PBEsol ΔSCF on r2SCAN+rVV10 geometries predicts that a W atom (in F5W; bonded to 5 F, and to Ir of the surface) of the adsorbed product of the step WF6 → WF5* + F* on bare (111)-oriented iridium surface (adsorption density 0.98 nm⁻²) (remark: not checked against measurements; the product may have lower forms; less sure for a transition metal in a compound) has a XPS chemical shift of W 4f7/2 vs. W bonded to 6 F in WF6(g) (adsorbate-free surface work function added) of -5.57 eV. HSE06 ΔSCF on r2SCAN+rVV10 geometries predicts that a W atom (in F4W; bonded to 4 F, and to 2 N of the surface) of reacted WF6 (split into F4W (on N) and 2 × F (on Si)) on bare β-Si3N4(10-10) (coverage 0.76 per nm²) (remark: not checked against measurements; other products may be lower; less sure, as electrons probably drifted into a level that the hole pulls down; less sure for a transition metal in a compound) has a W 4f7/2 core-level shift with respect to W bound to 6 F atoms in gaseous WF6 of -4.09 eV.